Computed values

Rh by PBEsol → N(E) within ~0.2 eV of E_F 1.276 states/eV per atom, ⟨v_F⟩ 6.227 10⁵ m/s, polycrystalline shear modulus in the Voigt-Reuss-Hill approximation 176.9 GPa, Young's modulus E in the Hill approximation 443.2 GPa, single-crystal elastic constant C11 476.1 GPa, single-crystal elastic constant C12 210.4 GPa [measured: shear modulus = 150 GPa (298 K), Young's modulus = 370 GPa, C11 = 413 GPa (single crystal), C12 = 194 GPa (fcc, 300 K)]
GeGa2Te4 [I-4m2], in the unit cell of GeSb2Te4 by PBEsol → N(E) within ~0.2 eV of E_F 0.643 states/eV per atom
TiTaC2 [R-3m] by WC → N(E) within ~0.2 eV of E_F 0.294 states/eV per atom, ⟨v_F⟩ 6.809 10⁵ m/s
BaFe2PAs [I4mm], uniaxially strained by +2.4% along [110] by PBEsol → N(E) within ~0.2 eV of E_F 0.545 states/eV per atom, strain-induced change in total energy 5.055 meV atom⁻¹, uniaxial stress σ (positive in tension) 3.794 GPa
Ga3SbN4 [P-43m] by r²SCAN+D3(BJ) → N(E) within ~0.2 eV of E_F 0.221 states/eV per atom
fluorite-type AuAl2, uniaxially strained by -1% along [111] by LDA (VWN) → N(E) within ~0.2 eV of E_F 0.307 states/eV per atom, ⟨v_F⟩ 10.77 10⁵ m/s
IrCu [P4/mmm], in the unit cell of AlCu by LDA → N(E) within ~0.2 eV of E_F 1.622 states/eV per atom, ⟨v_F⟩ 3.279 10⁵ m/s, largest local spin magnetic moment μ_spin 0.000 Bohr magnetons
Zr2Ti2NbN5 [C2/m], -2% biaxial strain in the (001) plane by r²SCAN → N(E) within ~0.2 eV of E_F 0.371 states/eV per atom, strain-induced change in total energy 15.15 meV atom⁻¹, average in-plane normal stress (+ tensile, − compressive) -11.26 GPa
ScCu2PS2 [I4/mmm] by PBEsol → N(E) within ~0.2 eV of E_F 0.734 states/eV per atom
Li2FeTe2 [P-4m2], ε_biax = -0.5% in the (001) plane by LDA (remark: not the ground state) → N(E) within ~0.2 eV of E_F 0.962 states/eV per atom, spin polarisation near the Fermi level -97.05 %, largest local spin magnetic moment μ_spin 3.146 Bohr magnetons
Ga3Al2N4As [R3m] by r²SCAN+SOC (remark: doubtful) → N(E) within ~0.2 eV of E_F 0.113 states/eV per atom
CuSbS2 [R-3m] by PBE → N(E) within ~0.2 eV of E_F 0.162 states/eV per atom, ⟨v_F⟩ 4.650 10⁵ m/s
CuAu-type NaBi by AM05 → N(E) within ~0.2 eV of E_F 0.405 states/eV per atom, ⟨v_F⟩ 9.605 10⁵ m/s
TiGa3O6 [R3] by PW91 → N(E) within ~0.2 eV of E_F 0.399 states/eV per atom, spin polarisation near the Fermi level 93.48 %, largest local spin magnetic moment μ_spin 0.670 Bohr magnetons
NdFeNi4 [P-6m2] by PBEsol → N(E) within ~0.2 eV of E_F 3.108 states/eV per atom, spin polarisation near the Fermi level 49.94 %, largest local spin magnetic moment μ_spin 2.821 Bohr magnetons
VNBr, two-dimensional (2D) nanosheet, in the unit cell of NbNBr by PBEsol → N(E) within ~0.2 eV of E_F 1.236 states/eV per atom, spin polarisation near the Fermi level 99.97 %, largest local spin magnetic moment μ_spin 1.106 Bohr magnetons
SnSi4Ge5 [R3m], -2% biaxial strain in the (0001) plane by GFN1-xTB (tight binding) → N(E) within ~0.2 eV of E_F 0.096 states/eV per atom
CuSn3O4 [P4mm], ε_biax = +3% in the (001) plane by LDA → N(E) within ~0.2 eV of E_F 0.249 states/eV per atom
KCuWN2 [P-4m2] by PBE → N(E) within ~0.2 eV of E_F 0.593 states/eV per atom
ZrWTe8 [P422] by PBEsol → N(E) within ~0.2 eV of E_F 0.280 states/eV per atom
DyZnTl [P63/mmc] by PBEsol → N(E) within ~0.2 eV of E_F 2.224 states/eV per atom, spin polarisation near the Fermi level -71.61 %, largest local spin magnetic moment μ_spin 4.668 Bohr magnetons
CaNTe3 [R-3] by LDA → N(E) within ~0.2 eV of E_F 0.258 states/eV per atom
SnReSe4 [P-6m2] by LDA → N(E) within ~0.2 eV of E_F 0.585 states/eV per atom
Zr2TaMoSi4 [Pmm2], in the unit cell of Ti2TaMoSi4 by r²SCAN (remark: doubtful: it relaxed to a cell whose proportions differ from the given one's by over 8%) → N(E) within ~0.2 eV of E_F 0.359 states/eV per atom